DFT (PBEsol) gives W-Si divacancy in WSi2 (I4/mmm) (remark: the same calculation in r2SCAN missed its lab check on diffusion in compounds; may not be converged with the cell's size) an effective energy of formation of the defect at 300 °C, stoichiometric crystal of 3.64 eV.